DFT results

At the DFT (r2SCAN) level, FePtGa [P6_3/mmc, no. 194] shows a largest local moment of 3.17 μ_B, a magnetization of 0.85 T, a magnitude of the spin polarization at the Fermi level of 47 % and an energetic preference for ferromagnetism over the lowest-lying alternative ordering of 39 meV per magnetic atom.
At the DFT (r2SCAN) level, Rh2PdAlSi2 [Pnma, no. 62] shows a crystal density of 7.61 g/cm3, a cohesive energy of 5.42 eV/atom and a D(E_F) of 0.353 per eV per atom.
According to DFT (r2SCAN), the (013) facet of MoCo [P2_1/m, no. 11] has a workfunction of 4.73 eV.
According to DFT (r2SCAN), chalcopyrite BeSiAs2 [I-42d] has a net spin moment of 0.00 Bohr magnetons per atom.
According to DFT (LDA), the (20-3) facet of Y3FeNi [C2/m, no. 12] (ISPIN = 1) has a workfunction of 2.87 eV.
According to DFT (r2SCAN), the (10-1) surface of VCrCo2Si2 [P21/m] has a workfunction of 4.32 eV.
According to ab initio molecular dynamics (r2SCAN, at a learned potential's melting point), KIn3 [I-4m2, no. 119] (temperature: melting, phases: both) has a volume of the solid at the calculated melting point from ab initio molecular dynamics of 35.40 Å^3/atom.
According to r2SCAN+U, GaV2O5 [C2/c, no. 15] has a G-modulus of 73 GPa and a modulus of elasticity of 189 GPa.